Relaxed structures from a DFT study of C on Si's site near the interface of SiO2 on the polar faces of 4H-SiC

They can include metastable forms and reference structures, such as a clean host or a free molecule. Learned potentials proposed many of the starting structures, and made any amorphous part.

A periodic cell (C92H8O63Si119, charge -2), relaxed in r2SCAN:
282
Lattice="11.0972 0 0 -0.4268 11.089 0 -0.8096 0.6209 25.9901" pbc="T T T"
C 4.025 4.649 0.503
C 3.151 7.661 0.618
C 4.906 1.64 0.675
C 9.928 3.07 0.734
C 0.934 5.359 0.667
C 10.818 0.151 0.794
C 7.909 0.993 0.817
C 1.845 2.411 0.755
C 6.983 3.883 0.796
C 6.13 6.874 0.755
C 8.252 9.044 0.765
C 5.283 9.827 0.831
C 2.292 10.597 0.783
C 9.049 6.079 0.938
C 0.164 8.373 0.867
Si 3.589 2.914 1.23
Si 2.718 5.884 1.156
Si 0.512 3.608 1.298
Si 8.7 4.396 1.336
Si 5.719 5.134 1.304
Si 10.714 6.613 1.278
Si 7.012 10.315 1.348
Si 1.417 0.695 1.39
Si 6.576 2.181 1.375
Si 7.858 7.289 1.385
Si 4.861 8.094 1.359
Si 1.868 8.853 1.363
Si 9.952 9.546 1.417
Si 4.01 11.058 1.385
Si 9.591 1.413 1.486
C 2.724 5.866 3.12
C 3.588 2.915 3.169
C 0.579 3.642 3.218
C 5.697 5.124 3.214
C -0.248 6.596 3.239
C 4.845 8.09 3.249
C 1.438 0.694 3.277
C 9.57 1.408 3.346
C 6.559 2.162 3.271
C 8.693 4.343 3.282
C 7.821 7.361 3.297
C 1.886 8.829 3.255
C 9.967 9.549 3.299
C 6.997 10.318 3.257
C 4.005 11.052 3.27
Si 5.281 3.403 3.847
Si 2.296 4.147 3.791
Si 10.397 4.877 3.848
Si 7.424 5.607 3.848
Si 4.419 6.354 3.825
Si 1.445 7.085 3.824
Si 6.141 0.445 3.884
Si 3.153 1.198 3.859
Si 0.171 1.93 3.902
Si 8.272 2.653 3.9
Si 9.552 7.808 3.875
Si 6.56 8.584 3.88
Si 3.578 9.321 3.882
Si 0.588 10.046 3.885
Si 8.697 10.775 3.917
C 2.311 4.141 5.728
C 4.425 6.356 5.744
C 1.465 7.088 5.749
C 6.138 0.431 5.784
C 3.156 1.188 5.774
C 0.172 1.918 5.797
C 8.265 2.637 5.798
C 5.282 3.394 5.761
C 10.415 4.866 5.763
C 7.412 5.606 5.764
C 9.561 7.819 5.782
C 6.553 8.582 5.784
C 3.579 9.319 5.785
C 0.596 10.046 5.791
C 8.695 10.77 5.808
Si 1.451 0.687 6.401
Si 9.551 1.41 6.392
Si 6.558 2.151 6.388
Si 3.581 2.91 6.383
Si 0.607 3.649 6.37
Si 8.702 4.372 6.365
Si 5.704 5.125 6.363
Si 2.731 5.859 6.373
Si -0.244 6.589 6.362
Si 7.839 7.337 6.364
Si 4.854 8.079 6.386
Si 1.878 8.808 6.389
Si 9.983 9.541 6.4
Si 6.985 10.292 6.412
Si 4.007 11.04 6.4
C 1.453 0.683 8.305
C 9.556 1.403 8.277
C 6.555 2.139 8.282
C 3.586 2.899 8.297
C 0.619 3.641 8.266
C 8.709 4.369 8.263
C 5.702 5.123 8.26
C 2.733 5.852 8.289
C -0.236 6.591 8.258
C 7.84 7.342 8.256
C 4.859 8.073 8.29
C 1.881 8.807 8.294
C 9.988 9.545 8.299
C 6.99 10.293 8.313
C 4.008 11.033 8.307
Si 6.971 3.871 8.846
Si 9.14 6.123 8.834
Si 7.852 0.931 8.926
Si 4.857 1.664 8.946
Si 1.884 2.414 8.927
Si 10.016 3.119 8.857
Si 4.009 4.62 8.921
Si 1.028 5.357 8.913
Si 6.142 6.841 8.897
Si 3.162 7.574 8.924
Si 0.173 8.309 8.907
Si 8.274 9.055 8.912
Si 5.284 9.795 8.932
Si 2.305 10.533 8.922
Si -0.688 11.276 8.916
C 10.031 3.102 10.728
C 6.965 3.856 10.706
C 9.142 6.125 10.692
C 7.858 0.93 10.846
C 1.886 2.416 10.844
C 4.017 4.617 10.839
C 1.031 5.349 10.834
C 6.146 6.837 10.803
C 3.17 7.574 10.838
C 0.173 8.301 10.808
C 8.277 9.051 10.815
C 5.289 9.791 10.844
C 2.305 10.531 10.82
C -0.689 11.28 10.818
C 4.858 1.658 10.884
Si 8.713 4.361 11.117
Si 1.451 0.682 11.422
Si 5.751 5.099 11.401
Si -0.277 6.566 11.408
Si 7.862 7.304 11.4
Si 1.876 8.805 11.431
Si 9.993 9.548 11.411
Si 9.567 1.431 11.467
Si 6.585 2.171 11.463
Si 3.58 2.908 11.508
Si 0.583 3.628 11.466
Si 2.743 5.85 11.466
Si 4.88 8.066 11.474
Si 7.003 10.284 11.452
Si 4.001 11.005 11.489
C 8.721 4.34 12.845
C 1.46 0.68 13.284
C 5.797 5.082 13.287
C -0.302 6.535 13.316
C 7.884 7.272 13.301
C 1.861 8.799 13.312
C 9.999 9.56 13.287
C 7.007 10.277 13.343
C 6.602 2.177 13.403
C 0.547 3.628 13.428
C 2.765 5.862 13.378
C 4.902 8.056 13.422
C 4.003 10.983 13.418
C 9.566 1.453 13.459
C 3.565 2.924 13.477
Si 7.618 5.44 13.817
Si 8.338 2.881 13.903
Si 10.177 4.795 13.871
Si 4.538 6.3 13.939
Si 1.403 7.075 13.913
Si 9.579 7.815 13.863
Si 0.602 10.047 13.902
Si 6.158 0.423 13.973
Si 3.148 1.15 13.975
Si 0.21 1.876 14.013
Si 5.33 3.413 13.978
Si 6.645 8.525 13.978
Si 3.541 9.218 14.047
Si 8.712 10.774 13.956
Si 2.231 4.196 14.054
C 8.7 4.409 15.172
H 1.24 7.151 15.36
O 9.524 7.937 15.497
O 6.077 0.396 15.589
O 2.948 1.03 15.609
O 5.497 3.622 15.612
O 4.784 6.165 15.57
O 6.97 8.551 15.614
O 0.659 10.212 15.55
O 8.715 10.504 15.591
O 0.421 1.661 15.677
O 1.984 4.474 15.672
O 3.321 8.94 15.668
Si 1.524 0.544 16.238
Si 8.467 8.99 16.155
H 8.68 4.447 16.259
Si 5.181 4.915 16.537
H 10.39 1.719 17.116
Si 2.389 5.124 17.108
O 2.424 6.741 17.103
Si 3.08 8.229 17.123
Si 6.244 0.687 17.153
O 7.459 1.727 17.345
O 3.873 4.574 17.42
O 4.894 1.375 17.731
O 6.275 5.272 17.665
O 8.735 8.906 17.72
O 4.546 8.135 17.785
O 1.227 11.488 17.833
O 6.106 10.341 17.862
O 10.015 1.458 17.968
O 2.103 9.095 18.079
O 1.494 4.556 18.323
Si 8.612 2.08 18.429
O 8.721 3.704 18.543
Si 5.578 9.02 18.649
O 8.936 6.417 18.707
Si 1.475 10.311 18.949
Si 8.385 7.925 18.956
Si 4.552 2.158 19.111
O 6.772 8.018 19.077
O 2.98 2.513 19.157
Si 5.885 4.993 19.262
O 5.476 3.436 19.36
Si 8.707 5.011 19.511
Si 1.898 3.617 19.606
O 0.041 9.999 19.609
H 4.837 5.884 19.744
O 8.173 1.357 19.807
O 4.822 9.529 19.962
O 0.53 2.937 20.129
O 7.227 5.164 20.143
O 2.487 10.643 20.189
O 4.951 1.134 20.282
O 9.069 8.519 20.277
O 9.83 4.811 20.639
Si 4.05 10.74 20.687
O 2.561 4.485 20.824
Si -0.984 9.629 20.809
Si 8.686 1.094 21.326
Si -0.478 3.539 21.28
O 9.263 10.892 21.346
O 1.347 6.637 21.533
O 9.591 2.386 21.696
O -0.103 8.913 21.969
Si 1.777 5.146 22.096
O 7.355 0.866 22.233
O 4.528 10.634 22.218
O 0.531 4.134 22.403
Si 0.551 7.582 22.577
Si 5.628 11.466 23.113
O -0.535 6.481 23.157
O 2.587 5.415 23.458
O 1.471 7.928 23.843
O 5.179 1.486 23.859
O 8.091 4.253 23.996
O 9.672 2.06 24.326
O 4.212 3.701 24.27
O 5.037 6.055 24.32
O 4.097 8.361 24.335
O 6.146 10.534 24.298
O 2.601 1.652 24.394
O 6.811 8.169 24.38
O 2.388 10.203 24.361
O 8.707 10.402 24.378
O -0.027 11.312 24.359
C -0.73 6.604 24.466
Si 3.704 5.165 24.623
Si 4.087 2.205 24.786
Si 2.572 8.655 24.774
Si 10.012 0.607 24.919
Si 8.551 3.143 24.95
Si 5.398 7.527 24.891
O 9.648 7.456 24.906
Si 7.355 9.644 24.904
Si 1.469 11.387 24.936
O 0.048 5.782 25.173
O 7.386 1.933 25.409
H 0.97 3.008 25.648
H 6.26 4.487 25.689
H 4.484 10.469 25.729
H -0.652 9.072 25.768

A periodic cell (C92H8O63Si119, charge +3, net moment 1 μB), relaxed in r2SCAN:
282
Lattice="11.0972 0 0 -0.4268 11.089 0 -0.8096 0.6209 25.9901" pbc="T T T"
C 4.079 4.653 0.506
C 4.939 1.652 0.634
C 3.174 7.642 0.631
C 10.857 0.153 0.729
C 7.968 1.08 0.719
C 1.91 2.402 0.74
C 1.057 5.329 0.662
C 9.231 6.036 0.708
C 6.166 6.88 0.671
C 8.293 9.054 0.665
C 2.322 10.576 0.725
C 10.033 3.084 0.79
C 7.04 3.906 0.757
C 0.201 8.318 0.77
C 5.306 9.838 0.756
Si 3.651 2.912 1.236
Si 7.037 10.347 1.245
Si 6.593 2.192 1.343
Si 5.761 5.152 1.292
Si 2.89 5.903 1.254
Si 7.862 7.353 1.291
Si 4.9 8.115 1.325
Si 1.912 8.851 1.343
Si 4.038 11.063 1.345
Si 1.472 0.671 1.363
Si 0.615 3.516 1.41
Si 8.74 4.318 1.368
Si -0.231 6.653 1.422
Si 9.986 9.542 1.352
Si 9.636 1.373 1.49
C 2.777 5.864 3.144
C 1.48 0.689 3.24
C 6.605 2.17 3.223
C 3.634 2.915 3.155
C 0.638 3.641 3.25
C 8.749 4.384 3.23
C 5.744 5.131 3.185
C -0.205 6.586 3.247
C 7.903 7.328 3.179
C 4.894 8.09 3.201
C 1.917 8.827 3.22
C 10.014 9.546 3.23
C 7.047 10.333 3.163
C 4.044 11.053 3.223
C 9.614 1.411 3.315
Si 5.324 3.403 3.843
Si 2.368 4.138 3.833
Si 7.452 5.615 3.842
Si 4.485 6.367 3.839
Si 6.611 8.591 3.814
Si 6.18 0.446 3.851
Si 3.199 1.193 3.853
Si 0.22 1.902 3.917
Si 8.305 2.651 3.88
Si 10.449 4.864 3.884
Si 1.515 7.102 3.851
Si 9.59 7.834 3.868
Si 3.623 9.329 3.861
Si 0.63 10.049 3.875
Si 8.734 10.771 3.888
C 6.18 0.43 5.741
C 5.322 3.395 5.737
C 2.353 4.139 5.731
C 7.454 5.612 5.729
C 4.467 6.359 5.727
C 1.501 7.088 5.735
C 9.597 7.822 5.746
C 6.606 8.578 5.713
C 3.619 9.317 5.75
C 3.194 1.186 5.751
C 0.212 1.916 5.783
C 8.307 2.65 5.755
C 10.453 4.866 5.753
C 0.632 10.046 5.763
C 8.735 10.771 5.764
Si 1.494 0.683 6.403
Si 9.586 1.412 6.383
Si 6.594 2.15 6.375
Si 3.624 2.903 6.39
Si 0.648 3.645 6.383
Si 8.736 4.377 6.369
Si 5.742 5.123 6.362
Si 2.773 5.859 6.384
Si -0.208 6.594 6.368
Si 7.876 7.341 6.355
Si 4.898 8.084 6.369
Si 1.918 8.815 6.388
Si 10.021 9.548 6.393
Si 7.025 10.291 6.389
Si 4.048 11.039 6.389
C 8.737 4.369 8.243
C 5.734 5.123 8.241
C -0.206 6.594 8.241
C 7.87 7.344 8.229
C 1.485 0.683 8.289
C 9.583 1.404 8.255
C 6.588 2.137 8.256
C 3.62 2.896 8.285
C 0.65 3.64 8.259
C 2.767 5.854 8.277
C 4.896 8.077 8.261
C 1.914 8.808 8.274
C 10.018 9.547 8.275
C 7.021 10.29 8.279
C 4.042 11.032 8.284
Si 6.998 3.866 8.841
Si 9.169 6.125 8.828
Si 7.881 0.926 8.92
Si 4.89 1.66 8.946
Si 1.918 2.41 8.932
Si 10.044 3.118 8.857
Si 4.041 4.617 8.924
Si 1.061 5.358 8.917
Si 6.172 6.842 8.891
Si 3.198 7.577 8.921
Si 0.206 8.312 8.904
Si 8.304 9.056 8.904
Si 5.316 9.794 8.927
Si 2.34 10.533 8.92
Si -0.656 11.276 8.912
C 10.055 3.099 10.723
C 6.985 3.854 10.691
C 9.164 6.127 10.676
C 7.881 0.928 10.829
C 1.91 2.416 10.837
C 4.04 4.615 10.83
C 1.055 5.349 10.824
C 6.168 6.837 10.787
C 3.196 7.575 10.825
C 0.195 8.302 10.792
C 8.297 9.052 10.797
C 5.311 9.791 10.83
C 2.328 10.531 10.807
C -0.666 11.283 10.803
C 4.882 1.656 10.873
Si 8.722 4.372 11.114
Si 1.471 0.684 11.43
Si 5.768 5.103 11.405
Si -0.259 6.57 11.412
Si 7.878 7.31 11.401
Si 1.895 8.808 11.435
Si 10.01 9.551 11.411
Si 9.584 1.432 11.476
Si 6.605 2.171 11.469
Si 3.601 2.908 11.523
Si 0.604 3.631 11.479
Si 2.764 5.853 11.473
Si 4.9 8.069 11.482
Si 7.018 10.287 11.457
Si 4.018 11.006 11.499
C 8.754 4.324 12.838
C 1.477 0.675 13.283
C 5.823 5.075 13.281
C -0.283 6.531 13.308
C 7.905 7.265 13.292
C 1.878 8.794 13.305
C 10.016 9.556 13.275
C 7.022 10.276 13.341
C 9.586 1.447 13.447
C 6.622 2.173 13.398
C 0.569 3.622 13.423
C 2.787 5.856 13.376
C 4.921 8.052 13.42
C 4.015 10.976 13.416
C 3.585 2.915 13.483
Si 7.635 5.44 13.823
Si 8.352 2.878 13.911
Si 10.198 4.796 13.878
Si 1.418 7.074 13.921
Si 9.595 7.815 13.87
Si 0.613 10.043 13.911
Si 6.162 0.424 13.99
Si 3.157 1.142 14.006
Si 0.225 1.871 14.028
Si 5.348 3.412 13.992
Si 4.554 6.298 13.953
Si 6.66 8.527 13.988
Si 8.726 10.774 13.96
Si 2.246 4.194 14.071
Si 3.55 9.213 14.065
C 8.713 4.415 15.164
H 1.249 7.146 15.366
O 9.538 7.942 15.495
O 6.035 0.418 15.597
O 2.938 1.004 15.634
O 5.519 3.623 15.616
O 4.797 6.155 15.575
O 6.99 8.555 15.614
O 0.654 10.198 15.552
O 8.732 10.511 15.587
O 0.423 1.649 15.681
O 1.979 4.468 15.677
O 3.308 8.927 15.672
Si 8.486 8.999 16.161
Si 1.508 0.521 16.27
H 8.688 4.46 16.251
Si 5.181 4.906 16.555
H 10.398 1.744 17.124
Si 2.385 5.113 17.121
O 2.425 6.726 17.099
Si 3.047 8.226 17.138
Si 6.202 0.725 17.165
O 7.43 1.764 17.309
O 3.868 4.549 17.424
O 6.268 5.271 17.685
O 8.756 8.929 17.726
O 4.866 1.432 17.767
O 4.502 8.171 17.819
O 6.065 10.378 17.873
O 1.152 11.449 17.874
O 9.994 1.481 17.962
O 2.034 9.064 18.084
O 1.481 4.556 18.341
Si 8.586 2.112 18.384
O 8.714 3.73 18.538
O 8.947 6.431 18.701
Si 5.564 9.043 18.652
Si 8.364 7.93 18.933
O 6.754 8.015 19.024
Si 1.439 10.269 18.986
Si 4.549 2.198 19.166
O 2.988 2.591 19.309
Si 5.879 5.02 19.282
O 5.489 3.462 19.43
Si 8.697 5.034 19.499
Si 1.859 3.676 19.661
O 8.129 1.387 19.763
H 4.825 5.91 19.763
O 0.082 9.901 19.797
O 4.876 9.539 20.018
O 0.512 2.944 20.194
O 7.228 5.206 20.164
O 2.499 10.635 20.174
O 4.96 1.145 20.315
O 8.99 8.512 20.294
O 9.787 4.815 20.675
Si 4.044 10.743 20.674
O 2.367 4.652 20.896
Si 10.017 9.599 20.875
Si 8.635 1.106 21.258
Si -0.536 3.526 21.291
O 9.208 10.918 21.337
O 9.491 2.408 21.729
O 0.853 6.591 21.864
O 7.323 0.89 22.205
Si 1.578 5.167 22.211
O -0.494 8.869 22.236
O 4.455 10.662 22.249
O 0.383 4.095 22.534
Si 0.054 7.524 22.881
Si 5.583 11.518 23.041
O 9.802 6.488 23.349
O 2.483 5.502 23.526
O 5.253 1.602 23.83
O 4.106 3.718 24.231
O 8.731 4.727 24.221
O 1.018 7.827 24.15
O 2.658 1.56 24.342
O 9.766 2.192 24.314
O 5.073 6.011 24.287
C 9.134 5.965 24.303
O 3.885 8.177 24.262
O 6.708 8.24 24.295
O 2.252 10.054 24.281
O 8.666 10.497 24.307
O 6.099 10.637 24.297
O -0.029 11.354 24.294
Si 3.671 5.194 24.583
Si 4.091 2.213 24.733
Si 10.035 0.65 24.843
Si 5.3 7.54 24.787
Si 2.377 8.524 24.756
Si 7.305 9.722 24.802
Si 1.476 11.329 24.861
Si 8.785 3.217 25.082
O 8.76 6.799 25.232
O 7.452 2.22 25.313
O 0.164 5.686 25.418
H 1.01 3.04 25.635
H 6.232 4.512 25.653
H -0.626 8.91 25.665
H 4.456 10.46 25.654

A periodic cell (C92H8O63Si119, charge +4), relaxed in r2SCAN:
282
Lattice="11.0972 0 0 -0.4268 11.089 0 -0.8096 0.6209 25.9901" pbc="T T T"
C 4.078 4.653 0.505
C 4.934 1.652 0.624
C 3.2 7.684 0.641
C 10.84 0.162 0.726
C 7.933 1.056 0.716
C 1.928 2.331 0.708
C 9.228 6.046 0.727
C 6.158 6.883 0.672
C 8.281 9.056 0.669
C 2.328 10.564 0.71
C 9.961 3.029 0.783
C 7.037 3.906 0.755
C 1.144 5.67 0.756
C 0.188 8.385 0.774
C 5.303 9.846 0.755
Si 3.646 2.91 1.221
Si 2.934 5.943 1.248
Si 7.025 10.342 1.244
Si 6.582 2.193 1.338
Si 0.569 3.391 1.254
Si 5.758 5.151 1.286
Si 7.854 7.35 1.285
Si 4.909 8.131 1.325
Si 1.913 8.862 1.343
Si 4.035 11.067 1.335
Si 1.471 0.635 1.352
Si 8.732 4.322 1.363
Si -0.257 6.731 1.431
Si 9.968 9.565 1.352
Si 9.598 1.347 1.488
C 3.63 2.923 3.14
C 0.64 3.683 3.123
C 1.476 0.694 3.229
C 6.598 2.18 3.22
C 8.744 4.395 3.223
C 5.743 5.14 3.183
C 2.792 5.89 3.153
C 7.897 7.339 3.18
C 4.897 8.105 3.205
C 1.914 8.843 3.221
C 10.003 9.563 3.235
C 7.042 10.343 3.166
C 4.039 11.062 3.216
C 9.602 1.419 3.312
C -0.216 6.626 3.265
Si 6.174 0.455 3.843
Si 3.194 1.203 3.838
Si 5.318 3.415 3.832
Si 2.363 4.157 3.785
Si 10.451 4.885 3.838
Si 7.449 5.627 3.834
Si 4.489 6.381 3.838
Si 1.514 7.119 3.845
Si 6.609 8.602 3.811
Si 0.217 1.927 3.867
Si 8.298 2.664 3.869
Si 9.579 7.853 3.873
Si 3.621 9.34 3.855
Si 0.622 10.059 3.87
Si 8.727 10.782 3.889
C 6.177 0.44 5.737
C 3.192 1.196 5.74
C 0.212 1.937 5.749
C 8.303 2.662 5.748
C 5.319 3.406 5.73
C 2.346 4.149 5.701
C 10.457 4.875 5.724
C 7.454 5.622 5.725
C 4.471 6.37 5.729
C 1.501 7.101 5.733
C 6.605 8.589 5.714
C 3.618 9.328 5.748
C 9.592 7.836 5.752
C 0.628 10.058 5.761
C 8.732 10.783 5.767
Si 8.739 4.387 6.35
Si 1.491 0.698 6.383
Si 9.587 1.427 6.364
Si 6.592 2.159 6.364
Si 3.619 2.914 6.37
Si 0.648 3.658 6.36
Si 5.743 5.132 6.354
Si 2.772 5.867 6.367
Si -0.208 6.603 6.352
Si 7.874 7.351 6.351
Si 4.899 8.094 6.364
Si 1.917 8.826 6.38
Si 10.019 9.559 6.39
Si 7.024 10.301 6.384
Si 4.046 11.049 6.38
C 9.586 1.415 8.245
C 0.65 3.65 8.246
C 8.74 4.38 8.233
C 5.734 5.132 8.237
C -0.207 6.601 8.232
C 7.868 7.353 8.228
C 1.482 0.695 8.277
C 6.588 2.146 8.25
C 3.617 2.907 8.274
C 2.766 5.861 8.268
C 4.895 8.087 8.259
C 1.913 8.818 8.271
C 10.016 9.557 8.274
C 7.019 10.3 8.277
C 4.04 11.042 8.279
Si 10.046 3.127 8.849
Si 7.001 3.873 8.832
Si 9.171 6.133 8.82
Si 7.884 0.933 8.913
Si 4.89 1.668 8.938
Si 1.919 2.418 8.923
Si 4.042 4.624 8.917
Si 1.063 5.365 8.908
Si 6.173 6.849 8.888
Si 3.199 7.583 8.915
Si 0.207 8.318 8.897
Si 8.305 9.063 8.902
Si 5.317 9.802 8.924
Si 2.339 10.541 8.912
Si -0.653 11.285 8.907
C 10.057 3.106 10.721
C 6.985 3.862 10.684
C 9.164 6.136 10.67
C 7.883 0.936 10.825
C 1.91 2.425 10.831
C 4.04 4.622 10.825
C 1.056 5.356 10.819
C 6.167 6.845 10.783
C 3.196 7.581 10.821
C 0.195 8.309 10.787
C 8.296 9.059 10.794
C 5.31 9.8 10.828
C 2.328 10.539 10.802
C -0.666 11.292 10.799
C 4.881 1.665 10.868
Si 8.716 4.385 11.111
Si 1.469 0.695 11.43
Si 5.765 5.113 11.403
Si -0.261 6.578 11.411
Si 7.875 7.32 11.4
Si 1.892 8.817 11.435
Si 10.008 9.561 11.411
Si 9.582 1.441 11.48
Si 6.604 2.181 11.469
Si 3.599 2.917 11.525
Si 0.603 3.641 11.481
Si 2.762 5.862 11.474
Si 4.897 8.079 11.484
Si 7.017 10.298 11.458
Si 4.015 11.016 11.501
C 8.764 4.321 12.835
C 1.481 0.678 13.282
C 5.829 5.077 13.276
C -0.279 6.534 13.305
C 7.91 7.266 13.288
C 1.881 8.797 13.302
C 10.019 9.559 13.273
C 7.026 10.279 13.34
C 9.59 1.448 13.448
C 6.626 2.176 13.395
C 0.574 3.625 13.421
C 2.791 5.86 13.374
C 4.926 8.056 13.418
C 4.017 10.979 13.415
C 3.588 2.919 13.484
Si 7.636 5.445 13.827
Si 8.352 2.884 13.917
Si 10.199 4.802 13.883
Si 1.418 7.08 13.928
Si 9.597 7.821 13.874
Si 0.613 10.05 13.916
Si 6.163 0.43 13.996
Si 3.157 1.147 14.017
Si 0.228 1.876 14.038
Si 5.35 3.417 13.999
Si 4.557 6.303 13.959
Si 6.662 8.532 13.996
Si 8.727 10.777 13.971
Si 2.245 4.202 14.079
Si 3.55 9.218 14.074
C 8.711 4.423 15.164
H 1.247 7.151 15.371
O 9.542 7.943 15.495
O 6.038 0.418 15.598
O 2.937 1 15.64
O 5.531 3.63 15.616
O 4.811 6.156 15.573
O 6.997 8.553 15.615
O 0.652 10.201 15.552
O 8.736 10.508 15.592
O 0.432 1.652 15.684
O 1.973 4.473 15.678
O 3.309 8.926 15.674
Si 8.493 8.996 16.175
Si 1.508 0.517 16.286
H 8.684 4.468 16.25
Si 5.189 4.909 16.564
H 10.419 1.779 17.142
Si 2.387 5.113 17.128
O 2.429 6.726 17.091
Si 3.057 8.223 17.147
Si 6.215 0.713 17.173
O 7.445 1.749 17.307
O 3.87 4.546 17.415
O 6.274 5.274 17.69
O 8.769 8.915 17.736
O 4.879 1.418 17.771
O 4.518 8.16 17.81
O 6.083 10.36 17.86
O 1.144 11.433 17.886
O 10.009 1.474 17.96
O 2.046 9.06 18.09
O 1.487 4.553 18.345
Si 8.597 2.093 18.391
O 8.714 3.712 18.545
O 8.954 6.412 18.699
Si 5.577 9.032 18.651
Si 8.378 7.911 18.945
O 6.767 8.007 19.03
Si 1.442 10.256 19.004
Si 4.561 2.189 19.169
O 2.998 2.583 19.296
Si 5.889 5.014 19.292
O 5.5 3.454 19.422
Si 8.706 5.018 19.505
Si 1.87 3.664 19.661
O 8.147 1.345 19.759
H 4.832 5.9 19.771
O 0.099 9.868 19.829
O 4.878 9.534 20.006
O 0.524 2.929 20.186
O 7.239 5.197 20.171
O 2.505 10.635 20.179
O 4.969 1.139 20.322
O 9.011 8.476 20.309
O 9.798 4.796 20.679
Si 4.052 10.736 20.675
O 2.38 4.636 20.897
Si 10.033 9.561 20.907
Si 8.65 1.073 21.259
Si -0.525 3.502 21.287
O 9.219 10.881 21.356
O 9.508 2.378 21.716
O 0.874 6.577 21.878
O 7.335 0.868 22.203
Si 1.589 5.143 22.212
O 4.463 10.641 22.247
O -0.493 8.824 22.281
O 0.396 4.068 22.531
Si 0.074 7.482 22.918
Si 5.589 11.504 23.034
O 9.887 6.384 23.417
O 2.471 5.474 23.543
O 5.255 1.599 23.803
O 4.112 3.71 24.232
O 1.009 7.732 24.23
O 2.181 10.013 24.241
O 2.677 1.529 24.325
O 9.709 2.18 24.302
O 8.674 4.714 24.259
C 9.136 5.93 24.341
O 5.068 6.01 24.287
O 3.876 8.176 24.263
O 6.708 8.23 24.301
O 8.664 10.482 24.309
O 6.093 10.629 24.299
O -0.042 11.387 24.292
Si 3.673 5.185 24.587
Si 4.099 2.201 24.717
Si 10.015 0.648 24.839
Si 5.294 7.538 24.787
Si 2.37 8.509 24.768
Si 7.299 9.715 24.804
Si 1.467 11.314 24.843
Si 8.712 3.183 25.071
O 8.784 6.795 25.243
O 7.392 2.181 25.307
H 1.068 2.934 25.601
H 6.223 4.517 25.65
H -0.637 8.959 25.67
H 4.46 10.463 25.651
O 0.019 5.3 25.986
